Relaxed structures from a DFT study of these cases:
- tetrakis(ethylmethylamido)hafnium adsorbed on bare NiSi(010), in the setting Pnma, whose b is the shortest axis
- the reaction Hf(NEtMe)4 → HfC9H24N3* + C3H8N* (Hf(NEtMe)4 = tetrakis(ethylmethylamido)hafnium) on bare NiSi(010), in the setting Pnma, whose b is the shortest axis
- the reaction Hf(NEtMe)4 → C12H31HfN4* + H* (by C-H scission; Hf(NEtMe)4 = tetrakis(ethylmethylamido)hafnium) on bare NiSi(010), in the setting Pnma, whose b is the shortest axis
- the reaction Hf(NEtMe)4 → Hf(NEtMe)3* + NEtMe* (with further changes of bonds; Hf(NEtMe)4 = tetrakis(ethylmethylamido)hafnium) on bare NiSi(010), in the setting Pnma, whose b is the shortest axis

They can include metastable forms and reference structures, such as a clean host or a free molecule. Learned potentials proposed many of the starting structures, and made any amorphous part.

A slab (C12H32HfN4Ni80Si80), relaxed in r2SCAN+rVV10 with the first 64 atoms held:
209
Lattice="15.057 0 0 -1.2938 15.0013 0 0 0 30" pbc="T T F"
Si 0.959 0.353 6
Si 8.488 0.353 6
Si 4.033 0.986 6
Si 11.562 0.986 6
Ni 6.283 1.199 6
Ni 13.811 1.199 6
Ni 0.978 2.612 6
Ni 8.506 2.612 6
Si 4.4 4.103 6
Si 11.929 4.103 6
Si -0.054 4.736 6
Si 7.474 4.736 6
Ni 2.195 4.949 6
Ni 9.724 4.949 6
Ni 4.419 6.363 6
Ni 11.947 6.363 6
Si 0.312 7.853 6
Si 7.841 7.853 6
Si 3.386 8.487 6
Si 10.915 8.487 6
Ni 5.636 8.699 6
Ni 13.164 8.699 6
Ni 0.331 10.113 6
Ni 7.86 10.113 6
Si 3.753 11.604 6
Si 11.282 11.604 6
Si -0.701 12.237 6
Si 6.827 12.237 6
Ni 1.548 12.45 6
Ni 9.077 12.45 6
Ni 3.772 13.863 6
Ni 11.3 13.863 6
Ni 2.463 1.138 7.674
Ni 9.991 1.138 7.674
Ni 4.686 2.552 7.674
Ni 12.215 2.552 7.674
Si 6.936 2.764 7.674
Si 14.464 2.764 7.674
Si 2.482 3.398 7.674
Si 10.01 3.398 7.674
Ni 5.904 4.888 7.674
Ni 13.432 4.888 7.674
Ni 0.599 6.302 7.674
Ni 8.127 6.302 7.674
Si 2.848 6.515 7.674
Si 10.377 6.515 7.674
Si 5.922 7.148 7.674
Si 13.451 7.148 7.674
Ni 1.816 8.639 7.674
Ni 9.344 8.638 7.674
Ni 4.04 10.052 7.674
Ni 11.568 10.052 7.674
Si 6.289 10.265 7.674
Si 13.818 10.265 7.674
Si 1.835 10.898 7.674
Si 9.363 10.898 7.674
Ni 5.257 12.389 7.674
Ni 12.785 12.389 7.674
Ni -0.048 13.802 7.674
Ni 7.48 13.802 7.674
Si 2.202 14.015 7.674
Si 9.73 14.015 7.674
Si 5.275 14.649 7.674
Si 12.804 14.648 7.674
Si 8.356 0.495 9.182
Si 11.703 0.867 9.172
Si 11.803 4.259 9.186
Si 0.076 4.607 9.172
Si 0.184 7.976 9.177
Si 3.511 8.368 9.191
Si 3.621 11.724 9.181
Si 6.943 12.128 9.186
Ni 13.921 1.152 9.344
Ni 2.301 4.897 9.338
Ni 3.716 13.959 9.342
Si 1.054 0.294 9.418
Si 3.962 1.069 9.421
Ni 6.214 1.286 9.352
Ni 1.077 2.556 9.366
Ni 8.456 2.739 9.399
Si 4.491 4.04 9.422
Si 7.412 4.83 9.408
Ni 9.666 5.054 9.395
Ni 4.513 6.307 9.365
Si 7.935 7.801 9.415
Ni 5.739 8.649 9.383
Ni 13.088 8.767 9.362
Ni 7.941 10.062 9.377
Ni 0.277 10.198 9.363
Si 11.355 11.542 9.409
Si -0.765 12.304 9.417
Ni 9.164 12.407 9.355
Ni 1.485 12.53 9.386
Ni 11.392 13.806 9.382
Ni 11.869 6.486 9.46
Si 10.809 8.57 9.463
Ni 10.023 1.169 10.572
Ni 12.231 2.58 10.564
Ni 13.474 4.899 10.633
Ni 0.606 6.297 10.557
Ni 1.828 8.621 10.643
Ni 4.011 10.067 10.603
Ni 5.253 12.393 10.612
Ni 7.457 13.83 10.589
Si 14.449 2.836 10.897
Si 2.821 6.564 10.89
Si 6.227 10.362 10.885
Si 1.905 10.855 10.919
Si 9.668 14.117 10.883
Si 5.338 14.628 10.902
Si 10.154 3.437 10.986
Si 13.587 7.169 10.966
Ni 4.667 2.616 11.249
Si 6.926 2.623 11.175
Si 2.422 3.432 11.159
Ni 5.985 4.883 11.226
Si 5.855 7.181 11.194
Ni 11.511 10.115 11.229
Si 13.804 10.069 11.179
Si 9.255 10.891 11.163
Ni 12.868 12.364 11.242
Ni -0.034 13.877 11.233
Si 2.266 13.968 11.165
Si 12.765 14.678 11.159
Ni 2.551 1.136 11.253
Si 10.37 6.344 11.312
Ni 8.096 6.411 11.258
Ni 9.425 8.592 11.401
Ni 8.863 2.298 12.445
Si 7.996 4.418 12.385
Si 11.229 1.21 12.501
Ni 13.524 1.539 12.501
Si 12.304 3.756 12.51
Ni 1.903 5.28 12.521
Ni 12.282 6.116 12.489
Si 0.683 7.445 12.5
Ni 5.324 9.053 12.473
Ni 0.637 9.799 12.541
Si -0.315 11.966 12.535
Si 10.961 11.999 12.508
Ni 8.751 12.774 12.464
Ni 4.144 13.594 12.538
Si 0.678 0.684 12.648
Ni 6.622 0.963 12.644
Ni 0.783 2.9 12.594
Si 4.109 4.431 12.649
Si -0.375 4.91 12.588
Ni 4.196 6.651 12.597
Si 3.057 8.681 12.58
Ni 7.596 10.435 12.591
Si 3.984 11.274 12.562
Ni 1.869 12.271 12.582
Si 6.446 12.464 12.578
Ni 11.083 14.193 12.56
Si 7.441 14.984 12.564
Si 4.405 0.714 12.686
Si 7.515 8.189 12.748
Si 11.407 8.298 12.707
Ni 13.634 8.402 12.917
Ni 10.165 4.625 12.986
H -0.448 9.431 13.661
H 9.563 9.857 14.333
H 6.98 5.574 14.38
H 5.661 6.729 14.454
N 7.608 7.599 14.56
N 11.178 8.516 14.558
Hf 9.754 6.853 14.728
C 12.687 8.638 14.695
H 11.101 10.623 14.667
H 9.788 2.01 14.772
C 6.658 6.501 14.857
H 5.23 9.088 14.9
H 7.672 9.68 14.921
C 10.476 9.761 14.926
N 10.063 4.776 15.026
H 12.853 9.669 15.01
H 8.165 3.898 15.205
H 13.571 6.698 15.177
H 11.945 3.83 15.378
H 11.99 5.573 15.37
C 7.31 8.792 15.453
C 13.403 7.677 15.626
C 9.133 3.849 15.711
C 11.378 4.718 15.676
C 9.59 2.403 15.77
H -0.663 8.092 15.827
C 5.852 9.018 15.799
H 6.56 6.342 15.929
H 10.239 9.814 15.988
H 8.802 1.795 16.219
H 5.775 9.974 16.32
H 10.493 2.285 16.372
H 5.442 8.245 16.448
H 7.912 8.687 16.357
H 12.899 7.535 16.586
H 8.996 4.192 16.741
H 11.27 4.742 16.767
N 9.766 7.186 16.761
H 8.066 5.943 16.959
H 11.307 8.568 17.028
C 8.749 6.529 17.569
C 10.577 8.033 17.63
H 8.145 7.271 18.116
H 9.931 8.796 18.098
H 9.172 5.844 18.311
H 11.92 6.475 18.332
C 11.325 7.295 18.74
H 12.002 7.987 19.244
H 10.654 6.887 19.496

A slab (C12H32HfN4Ni80Si80), relaxed in r2SCAN+rVV10 with the first 64 atoms held:
209
Lattice="15.057 0 0 -1.2938 15.0013 0 0 0 30" pbc="T T F"
Si 0.959 0.353 6
Si 8.488 0.353 6
Si 4.033 0.986 6
Si 11.562 0.986 6
Ni 6.283 1.199 6
Ni 13.811 1.199 6
Ni 0.978 2.612 6
Ni 8.506 2.612 6
Si 4.4 4.103 6
Si 11.929 4.103 6
Si -0.054 4.736 6
Si 7.474 4.736 6
Ni 2.195 4.949 6
Ni 9.724 4.949 6
Ni 4.419 6.363 6
Ni 11.947 6.363 6
Si 0.312 7.853 6
Si 7.841 7.853 6
Si 3.386 8.487 6
Si 10.915 8.487 6
Ni 5.636 8.699 6
Ni 13.164 8.699 6
Ni 0.331 10.113 6
Ni 7.86 10.113 6
Si 3.753 11.604 6
Si 11.282 11.604 6
Si -0.701 12.237 6
Si 6.827 12.237 6
Ni 1.548 12.45 6
Ni 9.077 12.45 6
Ni 3.772 13.863 6
Ni 11.3 13.863 6
Ni 2.463 1.138 7.674
Ni 9.991 1.138 7.674
Ni 4.686 2.552 7.674
Ni 12.215 2.552 7.674
Si 6.936 2.764 7.674
Si 14.464 2.764 7.674
Si 2.482 3.398 7.674
Si 10.01 3.398 7.674
Ni 5.904 4.888 7.674
Ni 13.432 4.888 7.674
Ni 0.599 6.302 7.674
Ni 8.127 6.302 7.674
Si 2.848 6.515 7.674
Si 10.377 6.515 7.674
Si 5.922 7.148 7.674
Si 13.451 7.148 7.674
Ni 1.816 8.639 7.674
Ni 9.344 8.638 7.674
Ni 4.04 10.052 7.674
Ni 11.568 10.052 7.674
Si 6.289 10.265 7.674
Si 13.818 10.265 7.674
Si 1.835 10.898 7.674
Si 9.363 10.898 7.674
Ni 5.257 12.389 7.674
Ni 12.785 12.389 7.674
Ni -0.048 13.802 7.674
Ni 7.48 13.802 7.674
Si 2.202 14.015 7.674
Si 9.73 14.015 7.674
Si 5.275 14.649 7.674
Si 12.804 14.648 7.674
Si 8.36 0.519 9.181
Si 11.705 0.85 9.167
Si 11.785 4.248 9.173
Si 0.11 4.609 9.155
Si 0.168 7.977 9.174
Si 3.502 8.396 9.182
Si 3.624 11.698 9.197
Si 6.956 12.12 9.185
Ni 13.931 1.124 9.347
Ni 4.492 6.334 9.343
Ni 5.713 8.68 9.329
Ni 0.271 10.205 9.348
Ni 9.185 12.404 9.349
Ni 3.719 13.947 9.338
Si 1.056 0.271 9.429
Si 3.989 1.068 9.412
Ni 6.234 1.313 9.401
Ni 1.101 2.542 9.352
Ni 8.454 2.764 9.395
Si 4.52 4.064 9.432
Ni 2.315 4.904 9.357
Ni 9.666 5.058 9.395
Ni 11.845 6.469 9.437
Ni 13.071 8.768 9.381
Ni 7.94 10.066 9.39
Si -0.766 12.311 9.414
Ni 1.49 12.523 9.372
Ni 11.395 13.788 9.368
Si 7.397 4.868 9.453
Si 7.932 7.8 9.459
Si 10.796 8.56 9.467
Si 11.378 11.506 9.453
Ni 12.236 2.557 10.521
Ni 10.028 1.152 10.588
Ni 13.481 4.856 10.553
Ni 0.595 6.316 10.599
Ni 1.805 8.636 10.596
Ni 5.257 12.388 10.588
Ni 7.488 13.836 10.568
Ni 4.006 10.055 10.67
Si 14.471 2.815 10.835
Si 2.807 6.607 10.875
Si 13.521 7.085 10.88
Si 6.21 10.333 10.905
Si 1.886 10.869 10.926
Si 9.702 14.122 10.886
Si 5.36 14.611 10.876
Si 10.124 3.406 10.951
Si 5.814 7.252 11.144
Si 9.339 10.938 11.149
Ni 2.566 1.13 11.224
Si 2.424 3.408 11.157
Ni 5.946 4.947 11.245
Si 13.832 10.181 11.166
Ni 12.856 12.341 11.238
Ni -0.038 13.838 11.245
Si 2.254 13.936 11.162
Si 12.723 14.617 11.173
Ni 4.729 2.649 11.264
Si 7.041 2.894 11.252
Ni 9.371 8.647 11.335
Ni 11.522 10.085 11.343
Ni 8.001 6.47 11.359
Si 10.212 5.953 11.534
Ni 13.577 1.488 12.437
Ni 12.282 5.999 12.436
Si 8.741 0.034 12.532
Ni 6.624 1.068 12.499
Ni 8.87 2.328 12.509
Si 12.684 3.66 12.499
Si -0.32 5.029 12.527
Ni 1.942 5.255 12.481
Ni 0.649 9.825 12.517
Ni 7.644 10.541 12.515
Si 6.465 12.573 12.524
Ni 8.78 12.831 12.483
Ni 4.154 13.606 12.514
Si 0.689 0.682 12.57
Si 4.444 0.731 12.587
Si 11.218 1.51 12.552
Ni 0.748 2.921 12.581
Si 4.11 4.446 12.609
Ni 4.166 6.673 12.565
Si 0.504 7.524 12.562
Ni 13.432 8.471 12.553
Si 2.93 8.683 12.576
Ni 5.187 9.124 12.621
Si 3.961 11.302 12.599
Si 10.975 12.066 12.636
Ni 1.849 12.27 12.604
Ni 10.991 14.314 12.639
Si 11.191 8.081 12.685
Si 7.402 8.314 12.709
Si -0.352 11.954 12.655
Si 8.212 4.638 12.838
Ni 10.579 4.053 13.095
H 5.596 6.469 14.17
N 6.315 8.448 14.213
H 9.151 9.373 14.485
Hf 9.682 5.967 14.639
N 10.789 8.036 14.565
H 7.115 10.339 14.645
H 12.72 7.222 14.78
H 10.704 10.139 14.817
C 5.697 7.302 14.879
H 12.632 8.956 15.035
C 10.089 9.253 15.025
H 11.15 1.457 15.147
N 10.773 4.234 15.146
C 6.459 9.603 15.137
H 12.63 5.244 15.212
H 5.481 10.09 15.215
H 4.71 7.574 15.266
C 12.123 8.004 15.256
H 9.107 2.996 15.406
H 12.758 3.509 15.404
H 7.039 4.521 15.622
C 12.14 4.378 15.657
H 6.326 6.942 15.691
C 10.057 3.182 15.913
C 10.801 1.869 16.095
H 9.888 9.217 16.096
N 8.488 5.888 16.301
H 10.119 1.14 16.538
H 7.874 8.666 16.472
C 6.98 9.279 16.523
C 7.41 4.939 16.559
H 11.661 1.969 16.759
H 12.135 4.485 16.75
C 12.096 7.782 16.757
H 9.825 3.585 16.906
H 11.642 6.824 17.02
H 7.225 10.21 17.038
H 6.573 5.435 17.07
H 13.126 7.76 17.117
H 6.239 8.751 17.124
H 7.723 4.106 17.196
H 9.516 7.433 17.27
H 11.577 8.574 17.297
C 8.856 6.598 17.525
H 7.953 7.052 17.96
H 10.466 5.315 18.234
C 9.535 5.753 18.6
H 8.892 4.94 18.939
H 9.771 6.373 19.467

A slab (C12H32HfN4Ni80Si80), relaxed in r2SCAN+rVV10 with the first 64 atoms held:
209
Lattice="15.057 0 0 -1.2938 15.0013 0 0 0 30" pbc="T T F"
Si 0.959 0.353 6
Si 8.488 0.353 6
Si 4.033 0.986 6
Si 11.562 0.986 6
Ni 6.283 1.199 6
Ni 13.811 1.199 6
Ni 0.978 2.612 6
Ni 8.506 2.612 6
Si 4.4 4.103 6
Si 11.929 4.103 6
Si -0.054 4.736 6
Si 7.474 4.736 6
Ni 2.195 4.949 6
Ni 9.724 4.949 6
Ni 4.419 6.363 6
Ni 11.947 6.363 6
Si 0.312 7.853 6
Si 7.841 7.853 6
Si 3.386 8.487 6
Si 10.915 8.487 6
Ni 5.636 8.699 6
Ni 13.164 8.699 6
Ni 0.331 10.113 6
Ni 7.86 10.113 6
Si 3.753 11.604 6
Si 11.282 11.604 6
Si -0.701 12.237 6
Si 6.827 12.237 6
Ni 1.548 12.45 6
Ni 9.077 12.45 6
Ni 3.772 13.863 6
Ni 11.3 13.863 6
Ni 2.463 1.138 7.674
Ni 9.991 1.138 7.674
Ni 4.686 2.552 7.674
Ni 12.215 2.552 7.674
Si 6.936 2.764 7.674
Si 14.464 2.764 7.674
Si 2.482 3.398 7.674
Si 10.01 3.398 7.674
Ni 5.904 4.888 7.674
Ni 13.432 4.888 7.674
Ni 0.599 6.302 7.674
Ni 8.127 6.302 7.674
Si 2.848 6.515 7.674
Si 10.377 6.515 7.674
Si 5.922 7.148 7.674
Si 13.451 7.148 7.674
Ni 1.816 8.639 7.674
Ni 9.344 8.638 7.674
Ni 4.04 10.052 7.674
Ni 11.568 10.052 7.674
Si 6.289 10.265 7.674
Si 13.818 10.265 7.674
Si 1.835 10.898 7.674
Si 9.363 10.898 7.674
Ni 5.257 12.389 7.674
Ni 12.785 12.389 7.674
Ni -0.048 13.802 7.674
Ni 7.48 13.802 7.674
Si 2.202 14.015 7.674
Si 9.73 14.015 7.674
Si 5.275 14.649 7.674
Si 12.804 14.648 7.674
Si 8.36 0.493 9.182
Si 11.702 0.858 9.17
Si 11.791 4.249 9.18
Si 0.076 4.615 9.178
Si 0.178 7.972 9.185
Si 3.527 8.36 9.177
Si 3.619 11.74 9.169
Si 6.963 12.122 9.18
Ni 13.921 1.153 9.34
Ni 2.294 4.9 9.346
Ni 0.282 10.206 9.344
Ni 3.716 13.97 9.346
Si 1.056 0.295 9.422
Si 3.959 1.074 9.424
Ni 6.215 1.286 9.351
Ni 1.074 2.559 9.367
Ni 8.455 2.733 9.395
Si 4.484 4.036 9.421
Si 7.409 4.823 9.409
Ni 9.66 5.05 9.393
Ni 4.511 6.299 9.363
Ni 11.852 6.474 9.442
Si 7.94 7.794 9.418
Ni 5.748 8.645 9.381
Ni 13.085 8.774 9.376
Ni 7.961 10.054 9.391
Si 11.379 11.525 9.435
Si -0.762 12.319 9.414
Ni 9.184 12.392 9.37
Ni 1.486 12.546 9.37
Ni 11.394 13.8 9.381
Si 10.808 8.577 9.475
Ni 10.025 1.161 10.584
Ni 12.222 2.569 10.553
Ni 13.455 4.877 10.619
Ni 0.591 6.304 10.601
Ni 1.837 8.629 10.587
Ni 4.016 10.077 10.567
Ni 5.263 12.397 10.59
Ni 7.468 13.827 10.585
Si 14.445 2.831 10.899
Si 2.808 6.581 10.889
Si 13.542 7.109 10.901
Si 6.228 10.365 10.87
Si 1.918 10.873 10.884
Si 9.681 14.113 10.89
Si 5.347 14.628 10.896
Si 10.139 3.429 10.98
Si 6.924 2.618 11.175
Si 2.398 3.433 11.172
Ni 5.976 4.871 11.228
Ni 8.09 6.385 11.249
Si 5.833 7.165 11.183
Si 13.859 10.196 11.155
Si 9.302 10.878 11.18
Ni 12.879 12.394 11.24
Ni -0.041 13.886 11.248
Si 2.255 13.958 11.169
Si 12.758 14.693 11.16
Ni 2.546 1.138 11.26
Ni 4.657 2.623 11.253
Si 10.372 6.348 11.316
Ni 11.566 10.1 11.284
Ni 9.424 8.583 11.434
Si 7.962 4.411 12.422
Ni 5.301 9.054 12.44
Si 11.212 1.21 12.536
Ni 13.507 1.548 12.508
Ni 8.858 2.299 12.457
Si 12.291 3.754 12.476
Ni 1.894 5.296 12.522
Ni 12.287 6.103 12.518
Ni 0.707 9.84 12.477
Si 10.994 11.994 12.547
Ni 8.768 12.759 12.459
Ni 4.147 13.586 12.519
Ni 6.626 0.955 12.642
Ni 0.753 2.928 12.613
Si 4.089 4.454 12.636
Si -0.396 4.958 12.599
Ni 4.167 6.68 12.601
Si 0.638 7.505 12.554
Ni 13.572 8.48 12.587
Si 3.021 8.718 12.556
Ni 7.606 10.416 12.565
Si 4.011 11.262 12.55
Si -0.301 11.976 12.607
Ni 1.898 12.253 12.586
Si 6.46 12.455 12.556
Ni 11.085 14.194 12.573
Si 7.445 14.978 12.559
Si 0.665 0.706 12.652
Si 4.411 0.708 12.67
Si 7.49 8.166 12.703
Si 11.348 8.274 12.755
Ni 10.135 4.631 12.971
H 6.636 5.723 14.171
H 13.612 9.55 14.326
H 9.582 9.972 14.411
N 7.524 7.601 14.527
N 11.05 8.467 14.62
H 7.559 9.716 14.639
Hf 9.609 6.771 14.737
H 5.492 6.953 14.668
H 9.092 2.112 14.777
C 6.506 6.571 14.842
H 11.169 10.567 14.862
N 10.106 4.715 15.014
C 10.456 9.754 15.023
H 5.199 9.157 15.059
H 11.615 3.223 15.154
H 8.049 4.356 15.244
H 12.68 7.252 15.15
H 12.206 4.873 15.262
C 7.328 8.882 15.325
C 13.351 9.281 15.364
C 12.268 8.221 15.453
C 11.383 4.215 15.551
C 8.984 4.056 15.731
C 9.029 2.54 15.782
H 14.264 8.905 15.826
H 6.583 6.222 15.873
C 5.937 9.128 15.866
H 13.074 10.211 15.862
H 8.072 8.927 16.116
H 10.181 9.724 16.082
H 8.114 2.167 16.247
H 5.935 10.11 16.345
H 9.878 2.176 16.362
H 11.934 8.158 16.489
H 11.345 4.138 16.642
H 5.622 8.389 16.605
H 8.955 4.448 16.757
N 9.462 6.954 16.802
H 11.445 6.208 16.969
H 7.427 7.314 17.175
C 10.596 6.482 17.59
C 8.351 7.179 17.726
H 8.688 9.295 18.115
H 10.326 5.598 18.188
H 8.208 6.27 18.334
H 10.953 7.247 18.289
C 8.525 8.368 18.67
H 7.626 8.494 19.277
H 9.363 8.235 19.353

A slab (C12H32HfN4Ni80Si80), relaxed in r2SCAN+rVV10 with the first 64 atoms held:
209
Lattice="15.057 0 0 -1.2938 15.0013 0 0 0 30" pbc="T T F"
Si 0.959 0.353 6
Si 8.488 0.353 6
Si 4.033 0.986 6
Si 11.562 0.986 6
Ni 6.283 1.199 6
Ni 13.811 1.199 6
Ni 0.978 2.612 6
Ni 8.506 2.612 6
Si 4.4 4.103 6
Si 11.929 4.103 6
Si -0.054 4.736 6
Si 7.474 4.736 6
Ni 2.195 4.949 6
Ni 9.724 4.949 6
Ni 4.419 6.363 6
Ni 11.947 6.363 6
Si 0.312 7.853 6
Si 7.841 7.853 6
Si 3.386 8.487 6
Si 10.915 8.487 6
Ni 5.636 8.699 6
Ni 13.164 8.699 6
Ni 0.331 10.113 6
Ni 7.86 10.113 6
Si 3.753 11.604 6
Si 11.282 11.604 6
Si -0.701 12.237 6
Si 6.827 12.237 6
Ni 1.548 12.45 6
Ni 9.077 12.45 6
Ni 3.772 13.863 6
Ni 11.3 13.863 6
Ni 2.463 1.138 7.674
Ni 9.991 1.138 7.674
Ni 4.686 2.552 7.674
Ni 12.215 2.552 7.674
Si 6.936 2.764 7.674
Si 14.464 2.764 7.674
Si 2.482 3.398 7.674
Si 10.01 3.398 7.674
Ni 5.904 4.888 7.674
Ni 13.432 4.888 7.674
Ni 0.599 6.302 7.674
Ni 8.127 6.302 7.674
Si 2.848 6.515 7.674
Si 10.377 6.515 7.674
Si 5.922 7.148 7.674
Si 13.451 7.148 7.674
Ni 1.816 8.639 7.674
Ni 9.344 8.638 7.674
Ni 4.04 10.052 7.674
Ni 11.568 10.052 7.674
Si 6.289 10.265 7.674
Si 13.818 10.265 7.674
Si 1.835 10.898 7.674
Si 9.363 10.898 7.674
Ni 5.257 12.389 7.674
Ni 12.785 12.389 7.674
Ni -0.048 13.802 7.674
Ni 7.48 13.802 7.674
Si 2.202 14.015 7.674
Si 9.73 14.015 7.674
Si 5.275 14.649 7.674
Si 12.804 14.648 7.674
Si 8.347 0.496 9.16
Si 11.707 0.863 9.172
Si 11.788 4.237 9.17
Si 0.108 4.611 9.161
Si 0.193 7.995 9.18
Si 3.502 8.365 9.191
Si 3.61 11.726 9.183
Si 6.974 12.112 9.173
Ni 8.45 2.723 9.346
Ni 2.318 4.904 9.35
Ni 3.719 13.965 9.34
Si 1.058 0.282 9.429
Si 3.969 1.076 9.416
Ni 13.923 1.147 9.353
Ni 6.216 1.298 9.365
Ni 1.084 2.55 9.373
Si 4.503 4.04 9.426
Si 7.402 4.824 9.426
Ni 9.657 5.045 9.376
Ni 4.508 6.308 9.354
Ni 11.884 6.472 9.361
Si 7.936 7.792 9.418
Ni 5.735 8.645 9.365
Ni 13.087 8.81 9.418
Ni 7.959 10.052 9.388
Ni 0.245 10.233 9.411
Ni 9.2 12.38 9.393
Ni 1.469 12.535 9.383
Ni 11.407 13.787 9.397
Si 10.828 8.581 9.456
Si 11.399 11.506 9.479
Si -0.811 12.349 9.479
Ni 13.468 4.868 10.54
Ni 10.002 1.149 10.57
Ni 12.213 2.573 10.575
Ni 0.619 6.311 10.578
Ni 4.018 10.056 10.594
Ni 5.27 12.396 10.572
Ni 7.455 13.838 10.552
Ni 1.824 8.624 10.655
Si 13.555 7.092 10.844
Si 14.434 2.849 10.881
Si 10.092 3.371 10.886
Si 2.834 6.588 10.913
Si 6.226 10.362 10.88
Si 1.913 10.857 10.91
Si 9.668 14.124 10.857
Si 5.355 14.634 10.883
Ni 2.562 1.151 11.247
Si 6.982 2.687 11.171
Si 2.431 3.443 11.165
Ni 8.12 6.378 11.239
Si 10.43 6.48 11.183
Si 5.782 7.139 11.167
Si 13.803 10.261 11.194
Si 9.312 10.921 11.2
Si 2.253 13.961 11.153
Si 12.739 14.672 11.175
Ni 4.689 2.629 11.258
Ni 5.986 4.872 11.261
Ni 9.436 8.624 11.329
Ni -0.046 13.888 11.284
Ni 11.518 10.111 11.444
Ni 12.831 12.382 11.442
Ni 12.373 6.051 12.427
Ni 8.725 12.836 12.431
Si 8.751 0.012 12.546
Si 11.186 1.27 12.548
Ni 13.503 1.539 12.473
Ni 8.891 2.33 12.507
Si 12.195 3.761 12.541
Si -0.408 4.98 12.524
Ni 1.902 5.284 12.509
Si 0.479 7.539 12.503
Si 7.469 8.268 12.472
Ni 5.304 9.05 12.499
Ni 0.576 9.87 12.488
Si 4.075 11.258 12.542
Si 6.444 12.511 12.549
Ni 4.155 13.592 12.489
Si 4.428 0.72 12.637
Si 0.673 0.761 12.561
Ni 6.634 0.993 12.6
Ni 0.754 2.962 12.584
Si 7.874 4.455 12.621
Ni 10.073 4.755 12.574
Ni 13.403 8.52 12.57
Si 3.01 8.674 12.627
Ni 7.6 10.479 12.583
Ni 1.965 12.249 12.581
Ni 11.033 14.243 12.559
Si 4.103 4.447 12.671
Ni 4.175 6.671 12.651
Si 10.888 12.019 12.738
Si -0.252 12.095 12.745
Si 11.226 8.083 12.924
H 9.686 9.924 14.2
Hf 12.954 10.467 14.219
H 13.243 13.89 14.366
H 9.058 6.52 14.632
N 10.757 7.765 14.609
H 8.725 8.243 14.583
N 10.975 11.553 14.58
N -0.615 12.172 14.575
H 2.039 12.977 14.561
H 12.685 6.966 14.918
H 11.504 13.575 14.931
C 9.385 7.497 15.034
H 0.83 10.724 15.028
C 9.827 10.692 14.953
H 8.917 11.303 14.991
C -1.052 13.497 15.037
H -0.216 14.201 15.019
H 11.369 5.802 15.148
H 9.815 13.205 15.138
H -0.034 8.502 15.2
C 11.671 6.85 15.299
C 0.503 11.684 15.44
C 10.824 12.833 15.351
C 1.699 12.612 15.546
H 9.984 10.208 15.916
N 13.36 9.542 15.976
H 2.539 12.068 15.981
H 13.614 13.448 16.058
C -0.54 8.672 16.152
H 1.506 13.492 16.161
H 11.68 7.05 16.373
H 0.085 11.492 16.432
C 9.158 7.502 16.54
H 14.207 7.694 16.543
H 8.085 7.479 16.736
H 0.194 9.095 16.848
C 11.029 12.722 16.848
H 9.599 6.631 17.026
H 9.571 8.398 17.011
H 11.649 10.168 16.987
H 12.029 12.374 17.104
C 12.573 9.629 17.199
H 10.301 12.055 17.314
H 10.895 13.712 17.289
H 12.273 8.616 17.504
H 13.615 11.303 18.125
C 13.281 10.294 18.377
H 14.151 9.723 18.7
H 12.599 10.368 19.226
